First-principles data

r2SCAN ΔSCF on r2SCAN+rVV10 geometries run on clean (100) surface of silicon with p(2×2) ordering of buckled dimers, surface Si atom (bonded to 3 Si, and to C of the adsorbate; 0.5 Å below the adsorbate-free surface's top heavy atom) beside intact adsorbed W(CO)6, areal coverage of 0.85 per square nanometer (remark: its lab check passed, but had no case like this; at best metastable, as a reacted form is lower) finished: Si 2p3/2 BE (vs. E_vac of the adsorbate-free surface, one-point calibration to experiment) = 104.28 eV, Si 2p3/2 BE shift from the substrate signal = 0.04 eV, Si 2p3/2 BE shift from the substrate line (initial-state part only) = -0.02 eV, Si 2p3/2 XPS shift due to final-state effects, measured from the substrate's own peak = 0.06 eV